DFT results

* In-substituted wurtzite GaN (8.33% cation-site substitution), 0 GPa, Ga44In4N48 quasirandom supercell, single configuration, one polar domain: DFT (LDA) (remark: not checked against measurements) piezoelectric constant e33 0.86 C/m², piezoelectric constant e31 -0.48 C/m², piezoelectric constant e15 -0.33 C/m², piezoelectric constant e31,f of a clamped film -0.71 C/m²
* Sn-doped polar orthorhombic (Pca2_1) ZrO2 with Sn on 6.25% of the cation sites and uncompensated vacancies on 1.56% of the O sites, no applied stress, random alloy modelled by one Zr30Sn2O63 SQS, single-domain, axis convention: 1 the longest axis, 3 parallel to P on the fluorite-referenced branch: DFT-r2SCAN (remark: not checked against measurements) piezoelectric constant e33 -1.49 C/m², piezoelectric constant e31 -2.37 C/m², piezoelectric constant e32 -2.12 C/m², piezoelectric constant e15 -0.39 C/m², piezoelectric constant e24 0.67 C/m²
* In-substituted wurtzite GaN (4.17% cation-site substitution), 0 GPa, Ga46In2N48 quasirandom supercell, single configuration, one polar domain: DFT (LDA) (remark: not checked against measurements) piezoelectric constant e33 0.83 C/m², piezoelectric constant e31 -0.47 C/m², piezoelectric constant e15 -0.33 C/m², piezoelectric constant e31,f of a clamped film -0.68 C/m²
* (Zn, Zr)-codoped w-AlN with Zn on 8.33% and Zr on 8.33% of cation sites, (0001) monodomain film, in-plane biaxial strain +1%, a single quasi-random Al40Zn4Zr4N48 configuration: DFT (LDA) (remark: not checked against measurements) piezoelectric constant e33 2.19 C/m², piezoelectric constant e31 -0.67 C/m², piezoelectric constant e15 -0.30 C/m², piezoelectric constant e31,f of a clamped film -1.61 C/m²
* ZnO in the wurtzite structure, ε_biax = +2%, (0001) film, single ferroelectric domain: DFT-r2SCAN (remark: not checked against measurements) piezoelectric constant e33 1.57 C/m², piezoelectric constant e31 -0.47 C/m², piezoelectric constant e15 -0.42 C/m², piezoelectric constant e31,f of a clamped film -1.38 C/m²
* wurtzite Al0.75Sc0.25N with Zr on 6.25% of the cation sites and compensating vacancies on 2.08% of the cation sites, (0001) film at +2% biaxial strain, one quasi-random Al32Sc12Zr3N48 cell, single domain: DFT-r2SCAN (remark: not checked against measurements; functionals disagree widely) piezoelectric constant e33 3.16 C/m²
* wurtzite ZnO with Ca on 16.7% of the cation sites, stress-free, one quasi-random Zn40Ca8O48 cell, single domain: DFT-r2SCAN (remark: not checked against measurements) piezoelectric constant e33 1.57 C/m², piezoelectric constant e31 -0.64 C/m², piezoelectric constant e15 -0.45 C/m², piezoelectric constant e31,f of a clamped film -1.70 C/m²
* wurtzite GaN with Lu on 16.7% of the cation sites, (0001) film at -1% biaxial strain, one quasi-random Ga40Lu8N48 cell, single domain: DFT-PBEsol (remark: not checked against measurements) piezoelectric constant e33 0.98 C/m², piezoelectric constant e31 -0.54 C/m², piezoelectric constant e15 -0.34 C/m², piezoelectric constant e31,f of a clamped film -0.92 C/m²
* wurtzite AlN in which Zn replaces 12.5% of the cations and 4.17% of the N sites are left vacant for charge compensation, 0 GPa, Al42Zn6N46 quasirandom supercell, single configuration, one polar domain: DFT (LDA) (remark: not checked against measurements) piezoelectric constant e33 1.57 C/m², piezoelectric constant e31 -0.60 C/m², piezoelectric constant e15 -0.36 C/m², piezoelectric constant e31,f of a clamped film -1.11 C/m²
* polar orthorhombic (Pca21) HfO2 with La on 6.25% of the cation sites and Ta on 6.25% of the cation sites, stress-free, one quasi-random Hf28La2Ta2O64 cell, single domain, axis 1 the long one and 3 along the polarization as counted from fluorite: DFT (LDA) (remark: not checked against measurements) piezoelectric constant e33 -1.64 C/m², piezoelectric constant e31 -1.42 C/m², piezoelectric constant e32 -1.33 C/m², piezoelectric constant e15 -0.16 C/m², piezoelectric constant e24 0.75 C/m²
* Lu-substituted wurtzite AlN (8.33% cation-site substitution), (0001) monodomain film, in-plane biaxial strain -3%, a single quasi-random Al44Lu4N48 configuration: DFT-PBEsol (remark: not checked against measurements) piezoelectric constant e33 1.12 C/m², piezoelectric constant e31 -0.77 C/m², piezoelectric constant e15 -0.56 C/m², piezoelectric constant e31,f of a clamped film -1.13 C/m²
* Sr-substituted polar orthorhombic ZrO2 with Sr on 3.12% of cation sites and 1.56% of the O sites vacant to compensate it, (111) film, 0% biaxial strain, Zr31SrO63 SQS cell, single domain, axis 1 = long axis, axis 3 ∥ P (fluorite reference): r2SCAN+rVV10 (remark: not checked against measurements) piezoelectric constant e33 -1.61 C/m², piezoelectric constant e31 -1.49 C/m², piezoelectric constant e32 -1.97 C/m², piezoelectric constant e15 -0.25 C/m², piezoelectric constant e24 0.65 C/m²
* polar orthorhombic (Pca21) ZrO2 with Ga on 6.25% of the cation sites and compensating vacancies on 1.56% of the O sites, (001) film at +2% biaxial strain, one quasi-random Zr30Ga2O63 cell, single domain, axis 1 the long one and 3 along the polarization as counted from fluorite: r2SCAN+rVV10 (remark: not checked against measurements) piezoelectric constant e33 -1.81 C/m², piezoelectric constant e31 -2.31 C/m², piezoelectric constant e32 -1.92 C/m², piezoelectric constant e15 -0.42 C/m², piezoelectric constant e24 0.84 C/m²
* wurtzite AlN:Hf with 18.8% cation-site substitution and 6.25% of cation sites vacant for charge compensation, 0 GPa, Al36Hf9N48 quasirandom supercell, single configuration, one polar domain: DFT (LDA) (remark: not checked against measurements) piezoelectric constant e33 3.01 C/m², piezoelectric constant e31 -0.50 C/m², piezoelectric constant e15 -0.33 C/m², piezoelectric constant e31,f of a clamped film -2.12 C/m²
* Si-doped polar orthorhombic (Pca2_1) HfO2 with Si on 6.25% of the cation sites and uncompensated vacancies on 1.56% of the O sites, no applied stress, random alloy modelled by one Hf30Si2O63 SQS, single-domain, axis convention: 1 the longest axis, 3 parallel to P on the fluorite-referenced branch: r2SCAN+rVV10 (remark: not checked against measurements) piezoelectric constant e33 -1.73 C/m², piezoelectric constant e31 -1.87 C/m², piezoelectric constant e32 -1.27 C/m², piezoelectric constant e15 -0.42 C/m², piezoelectric constant e24 0.84 C/m²
* wurtzite AlN with Ca on 16.7% of the cation sites and Zr on 16.7% of the cation sites, (0001) film at -2% biaxial strain, one quasi-random Al32Ca8Zr8N48 cell, single domain: DFT (LDA) (remark: not checked against measurements) piezoelectric constant e33 1.56 C/m², piezoelectric constant e31 -0.89 C/m², piezoelectric constant e15 -0.54 C/m², piezoelectric constant e31,f of a clamped film -1.70 C/m²
* C/O co-substituted wurtzite-type AlN with anion fractions x_C = 4.17% and x_O = 4.17%, unstrained single-domain Al48C2N44O2 supercell: DFT (LDA) (remark: not checked against measurements) piezoelectric constant e33 1.75 C/m², piezoelectric constant e31 -0.67 C/m², piezoelectric constant e15 -0.35 C/m², piezoelectric constant e31,f of a clamped film -1.23 C/m²
* (Mg, Hf)-codoped w-Al0.75Sc0.25N with Mg on 2.08% and Hf on 2.08% of cation sites, 0 GPa, Al34Sc12HfMgN48 quasirandom supercell, single configuration, one polar domain: DFT-HSE06 (remark: not checked against measurements) piezoelectric constant e33 2.28 C/m², piezoelectric constant e31 -0.70 C/m², piezoelectric constant e15 -0.27 C/m², piezoelectric constant e31,f of a clamped film -1.94 C/m²
* B-substituted wurtzite AlN (16.7% cation-site substitution), (0001) monodomain film, in-plane biaxial strain +2%, a single quasi-random Al40B8N48 configuration: r2SCAN+rVV10 (remark: not checked against measurements) piezoelectric constant e33 1.83 C/m², piezoelectric constant e31 -0.33 C/m², piezoelectric constant e15 0.27 C/m², piezoelectric constant e31,f of a clamped film -0.92 C/m²
* Sc-substituted wurtzite AlN (25% cation-site substitution), (0001) monodomain film, in-plane biaxial strain +3%, a single quasi-random Al36Sc12N48 configuration: DFT-PBEsol (remark: not checked against measurements) piezoelectric constant e33 3.52 C/m², piezoelectric constant e31 -0.70 C/m², piezoelectric constant e15 -0.10 C/m², piezoelectric constant e31,f of a clamped film -3.74 C/m²
* polar orthorhombic (Pca21) Hf0.5Zr0.5O2 with Gd on 6.25% of the cation sites and compensating vacancies on 1.56% of the O sites, (111) film at +3% biaxial strain, one quasi-random Hf15Zr15Gd2O63 cell, single domain, axis 1 the long one and 3 along the polarization as counted from fluorite: DFT-r2SCAN (remark: not checked against measurements; the polar phase is strongly distorted) piezoelectric constant e33 -2.60 C/m², piezoelectric constant e31 -4.73 C/m², piezoelectric constant e32 -3.47 C/m², piezoelectric constant e15 -0.58 C/m², piezoelectric constant e24 0.75 C/m²
* ZrO2 (Pca2₁) doped with Ce at 12.5% of the cation sublattice, (111) film, +2% biaxial strain, Zr28Ce4O64 SQS cell, single domain, axis 1 = long axis, axis 3 ∥ P (fluorite reference): r2SCAN+rVV10 (remark: not checked against measurements) piezoelectric constant e33 -1.65 C/m², piezoelectric constant e31 -2.40 C/m², piezoelectric constant e32 -1.99 C/m², piezoelectric constant e15 -0.32 C/m², piezoelectric constant e24 0.74 C/m²
* wurtzite Al0.75Sc0.25N with Si on 12.5% of the cation sites and compensating vacancies on 4.17% of the cation sites, stress-free, one quasi-random Al28Sc12Si6N48 cell, single domain: r2SCAN+rVV10 (remark: not checked against measurements) piezoelectric constant e33 2.25 C/m², piezoelectric constant e31 -0.55 C/m², piezoelectric constant e15 -0.23 C/m², piezoelectric constant e31,f of a clamped film -1.59 C/m²
* wurtzite AlN with In on 33.3% of the cation sites, stress-free, one quasi-random Al32In16N48 cell, single domain: DFT-r2SCAN (remark: not checked against measurements) piezoelectric constant e33 1.26 C/m², piezoelectric constant e31 -0.57 C/m², piezoelectric constant e15 -0.37 C/m², piezoelectric constant e31,f of a clamped film -0.96 C/m²